Simulation summary

C18H14N2O2Se2 in P21/c, monoclinic / SevenNet-0+D3(BJ) (machine-learned potential) / lowest optical phonon at the zone centre (negative if imaginary) 24.13 cm⁻¹
FeRh2Al in P4/mmm, tetragonal, on the lattice of FeRh2In / SCAN+rVV10 / density of states within about 0.2 eV of the Fermi level 0.504 states/eV per atom / mean Fermi velocity 3.452 10⁵ m/s / spin polarisation near the Fermi level -49.97 % / largest spin moment on one atom 3.476 μB
WN in Pnma, orthorhombic / PBEsol / density of states within about 0.2 eV of the Fermi level 0.399 states/eV per atom / shear modulus (Hill average) 237.4 GPa / Young's modulus (Hill average) 594.5 GPa / Poisson's ratio (Hill average) 0.252 / longitudinal speed of sound in a polycrystal 6.586 km/s / transverse speed of sound in a polycrystal 3.792 km/s; vs observed: WN (phase not stated): Young's modulus = 390 GPa (single crystal)
Ti6O in P-31m, trigonal, -1.2% biaxial strain in the (11-20) plane / GFN1-xTB (tight binding) / energy relative to the unstrained cell 2.438 meV/atom / mean in-plane stress, positive in tension -2.979 GPa
SiS in C2/m, monoclinic / rVV10 / mean distance from the S site to its 2 nearest neighbours 2.185 Å
AsTe2 in P-3m1 / OFR2 / volume 27.2 Å³/atom
Nb2Co2GaBi in I-42d, tetragonal / HSE06 / elastic constant C13 100.5 GPa / elastic constant C33 307.3 GPa / elastic constant C44 76.06 GPa / Poisson's ratio (Hill average) 0.283 / longitudinal speed of sound in a polycrystal 5.456 km/s / transverse speed of sound in a polycrystal 3.002 km/s
PbCd2SnTe4 in Pmmm, orthorhombic / LDA / density of states within about 0.2 eV of the Fermi level 0.222 states/eV per atom